Calculations on the etch step (*Ge)2(*SiH)SiF + HF(g) + H2O(g) → (*Ge)(*SiH)SiF2 + *GeH + H2O(g) (HF breaking the Si-Ge back bond, with H2O as the proton's relay; Ge in place of two of the site's Si neighbours) on Si(100)-(2×1), with one H on each dimer atom (1.18 nm² cell) with r2SCAN+rVV10 yield an equilibrium length of the newly formed Si-F bond in the optimized product structure of 1.60 Å and an equilibrium length of the newly formed Ge-H bond in the optimized product structure of 1.54 Å.

Calculations on the reaction Mg(OCH3)* + F* → Mg vacancy + MgF(OCH3)(g) at a top Mg atom (originally bonded to 5 F) on (110) surface of MgF$_2$ (lateral cell area of 1.58 nm²) with rev-vdW-DF2//r2SCAN+rVV10 (remark: not checked against measurements) yield a desorption energy (E$_{des}$) of the etch product of 5.46 eV.

Calculations on the reaction Ti(N(CH3)2)2Cl2(g) + 4 SiHCl3(g) → TiSi2(s) + 2 SiCl4(g) + 2 CH3NCH2(g) + 6 HCl(g) with ωB97M-V with measured sublimation enthalpies and rev-vdW-DF2's formation energy of the solid (remark: this method missed its lab check) yield a change in enthalpy on reaction, ΔH, at 298 K of 6.37 eV.

Calculations on a free-standing (001) film of 6 cation layers cut from θ (C2/m) Al2O3 (indexed on a 11.8 × 2.9 × 5.6 Å cell, 2×1 cell, with 2 × (O replaced by NH) on each face per 34 Å² cell) with PBEsol on r2SCAN+rVV10 geometries (remark: not checked against measurements) yield a surface energy σ (mean of both faces, relative to the crystal and free NH3 and H2O at 0 K) of 2.4 J m-2, an energy relative to the bulk α (corundum, R-3c) phase and free NH3 and H2O at 0 K of 528.0 meV per cation, an energy of the crystal that it was cut from relative to the bulk α (corundum, R-3c) phase of 94.7 meV per cation and an energy per O-to-NH exchange on the clean film by reaction with NH$_3$ and loss of H$_2$O (products minus reactants) of 0.091 eV.

Calculations on Ga on Si's site next to interstitial O in 4H-SiC [P63mc] (4H polytype, charge +1, Cs symmetry, local vibrational mode: the highest of 3, mainly a stretch of C-O) with r2SCAN yield a kinetic energy fraction of the mode localized on a C neighbor at 1.31 Å from the defect O of 0.55, a kinetic energy distribution (KED) fraction for the O atom in the defect of 0.43 and an angle between the c axis and the displacement of the defect O atom of 37 deg.

Calculations on a free-standing (001) nanofilm (thickness 0.35 nm) of Ni$_2$Si [No. 62] (slab of 6 atomic layers cleaved to leave Ni 0.64 Å above the underlying Si plane on each face) with r2SCAN yield a g(E$_F$), electronic density of states per atom at the Fermi level of 0.517 states/(eV atom).

With HSE06+rVV10 on r2SCAN+rVV10 geometries, we obtain for a lone nickel (Ni) atom on free-standing monolayer h-BN with an isolated B vacancy, lattice stretched 6% in both in-plane directions (remark: the same calculation in r2SCAN+rVV10 missed its lab check) an adsorption energy at the most stable site, relative to the isolated atom (positive = bound) of 7.52 eV and an energy relative to an adatom on the pristine sheet at its deepest site of -6.93 eV.

With rev-vdW-DF2//r2SCAN+rVV10, we obtain for the reaction Ge2H6(g) → GeH3* + GeH3* (dissociative adsorption) at the two atoms of one dimer (bare Si and bare Si) on H-precovered Si(001)-(2×1), reaction site excepted, with one Sn atom in the subsurface directly under the site (2.36 nm² slab cell) (remark: not checked against measurements) a pre-reaction adsorption energy, negative when bound of -0.52 eV and an energy of the product relative to the separated reactants of -2.40 eV.

Calculations on the gas-phase dissociative electron attachment e⁻ + ReO2(NMe2) → ReO2⁻ + NMe2 with ωB97M-V//ωB97X-D3(BJ) (remark: not checked against measurements) yield a thermochemical onset at 0 K of 1.84 eV.

Calculations on wurtzite Al0.75Sc0.25N with B on 4.17% of the cation sites (stress-free, one quasi-random Al34Sc12B2N48 cell, uniform polarization reversal through the layered hexagonal structure) with r2SCAN yield a P$_s$ along c (ΔP/2) of 117.5 μC/cm2.

With B2GP-PLYP-D3(BJ)//ωB97X-D3(BJ), we obtain for the gas-phase dissociative electron attachment e⁻ + NHSiMe3 → (CH3)3SiN + H⁻ (parent molecule: trimethylsilylaminyl radical) (remark: not checked against measurements) a thermochemical onset at 0 K of 3.51 eV.

With r2SCAN+rVV10, we obtain for the reaction [C6H13S]* + MoCl5 → Cl* + [C6H13S]MoCl4 at a full inhibitor layer of hexanethiol (bound by HexSH → C6H13S* + ½ H2; 5.6 per nm²), less one molecule per cell, on clean (100)-oriented TiN surface (lateral cell area: 1.78 nm²) (remark: not checked against measurements) an overall energy change of reaction from isolated reactants to isolated products of -0.25 eV.

Calculations on slip by 1/2[110] on (001) in ZnTe [F-43m] (between atomic planes 1.53 Å apart) with HSE06 on r2SCAN geometries (remark: not checked against measurements) yield a γ$_{us}$ (normal and lateral relaxation) of 1358 mJ/m².

With RPBE//rev-vdW-DF2, we obtain for the decomposition of chemisorbed or physisorbed CH$_3$CHCH to surface-bound CH$_3$CCH and H on Ni/Si-terminated NiSi(111) (remark: not checked against measurements) a reaction energy at infinite separation of the adsorbed species of 0.06 eV.

Calculations on the reaction O-H* + Ru(tmm)(CO)3 → O-Ru(CO)3(tmm·H)* (Ru(tmm)(CO)3 = tricarbonyl(trimethylenemethane)ruthenium) at a full inhibitor layer of bis(dimethylamino)dimethylsilane (bound by SiMe2(NMe2)2 + H* → SiC4H12N* + C2H7N; 1.9 per nm²) on disordered RuO2 layer on Ru(0001), with 3.8 OH per nm² (a model of ruthenium's native oxide) (1.57 nm² cell) with optB88-vdW//r2SCAN+rVV10 (remark: not checked against measurements; from a constrained structure, not a true saddle; its electronic state is in doubt; one patch of a glass that a learned potential made; the true top may be higher) yield an apparent barrier (transition state vs. separated reactants) of 0.95 eV, an activation barrier from the adsorbed state of 1.68 eV and a change in transition-state energy on inhibition, inhibited minus uninhibited, most favourable site on each surface of 1.13 eV.

Calculations on the first intermediate in the aqueous cleavage of the Si-O bond of Si(OSiH3)2F-OSiH3 (a cluster model of SiO2) by H2O2 (keeping its O-O bond) (3 further explicit waters, etchant at 1 mol/L, associative path; at this point: adduct) with B3LYP-D4/C-PCM yield a d(Si–O) for the bond to the leaving group of 1.653 Å.

With r2SCAN+rVV10, we obtain for the band of the bend of OH bonded to Si (mixed with the Si-O stretch of OH bonded to Si; the 3rd highest in wavenumber of 3 such; 2 modes per cell) at the reacting site after the step O-H* + SiMe3Cl → O-SiMe3* + HCl on a-SiO$_2$ (4.1 OH/nm²) (lateral cell size 1.5 nm²) (remark: such values missed their lab check in r2SCAN+rVV10; one small patch, and a learned potential made the glass; the product may have lower forms) a lowest harmonic frequency in the band of 894 cm-1, a maximum harmonic wavenumber among the band's modes of 925 cm-1, a harmonic wavenumber for polarization perpendicular to the surface of 895 cm-1 and a harmonic wavenumber for an electric field parallel to the surface of 916 cm-1.

Calculations on an H atom (of a hydroxyl; nearest O at 0.989 and 1.81 Å; its O has Ga at 1.94 Å (which has 4 O), Zn at 2.19 Å (4 O), Zn at 2.21 Å (4 O)) at interstitial H (charge +1; as a hydroxyl; nearest metals Ga at 2.4 Å, Ga at 2.6 Å, Zn at 2.7 Å, Zn at 2.9 Å and In at 3.2 Å) in amorphous InGaZnO4 of low density (4.75 g/cm³) with LAK on r2SCAN geometries (remark: such values missed their lab check, which had only other elements; a learned potential made the glass) yield an electric quadrupole coupling constant C_Q of the ²H nucleus of 0.224 MHz and a η$_Q$ of 0.05.

With transition-state theory on r2SCAN+rVV10, we obtain for the reaction C3H7Cl2Si* + H2O → C3H8Cl2Si + OH* at a full inhibitor layer of trichloro(propyl)silane (bound by Si(nPr)Cl3 → SiC3H7Cl2* + Cl*; 2.0 per nm²) on Cu (111), bare (surface cell area 1.48 nm², p = 10 Pa) (remark: this method missed its lab check on layers' densities and losses; includes a rearrangement of the surface) a common logarithm of the net per-site reaction rate in s⁻¹ at 150 °C, competition from other reactions ignored of -7.4, a common logarithm of the net per-site reaction rate in s⁻¹ at 250 °C, competition from other reactions ignored of -5.8, a common logarithm of the net per-site reaction rate in s⁻¹ at 350 °C, competition from other reactions ignored of -4.7 and a common logarithm of the net per-site reaction rate in s⁻¹ at 450 °C, competition from other reactions ignored of -3.9.

Calculations on a Zn atom (bonded to 4 O; 3.27 Å from the defect) at interstitial H (charge -1; as H on metal; nearest metals Zn at 1.6 Å, Zn at 1.7 Å, Zn at 2.9 Å, In at 2.9 Å and Ga at 3.0 Å) in amorphous 5:1:3 indium-gallium-zinc oxide with r2SCAN (remark: not checked against measurements; a learned potential made the glass; usually not the lowest form at this charge; without the cell's charged background, about 0.2 eV higher per unit of positive charge; with the core hole its sign may differ) yield an initial-state contribution to the Zn 1s binding energy shift from the average over Zn atoms in the defect-free film of -0.30 eV and an initial-state Zn 1s core-level shift (CLS) from the same atom's binding energy in the pristine structure of -0.26 eV.

Calculations on the Rh2Si-terminated MnP-type RhSi(101) / 2.6 O atoms per nm² / Rh2Si-terminated MnP-type RhSi(101) junction (bottom-up layer sequence, 0° between close-packed rows, leads aligned with one another) with r2SCAN (remark: this method missed its lab check; an idealized interface; the parted faces rebuild; a lower structure may exist) yield a W$_{sep}$,min of 3.04 J m-2.

With r2SCAN, we obtain for an O atom (bonded to 2 In and 2 Ga; 3.04 Å from the defect) at an O vacancy holding one H (charge +1; as H on metal; the missing O was bonded to 2 In and 1 Ga; nearest metals In at 2.0 Å, In at 2.1 Å, Ga at 2.8 Å, In at 3.1 Å and Ga at 3.2 Å) in amorphous indium gallium oxide with an atomic In:Ga ratio of 2:1 (remark: not checked against measurements; a learned potential made the glass; includes a lasting rearrangement of the glass; without the cell's charged background, about 0.2 eV higher per unit of positive charge; with the core hole its sign may differ) an initial-state contribution to the O 1s binding energy shift from the average over O atoms in the defect-free film of 0.07 eV and an initial-state O 1s core-level shift (CLS) from the same atom's binding energy in the pristine structure of -0.18 eV.

With r2SCAN+rVV10//rev-vdW-DF2, we obtain for the reaction SiBrI2* → SiBrI* + I* on Si-terminated TaSi2(10-12) (remark: not checked against measurements; the surface itself rearranges) a reaction energy at infinite separation of the adsorbed species of -0.53 eV.

Calculations on the gas-phase dissociation Ge(OH)(acac) → Ge(acac) + OH (acac: acetylacetonato) with r2SCAN-D4//ωB97X-D3(BJ) (remark: not checked against measurements) yield a bond dissociation energy D_0 of 4.30 eV.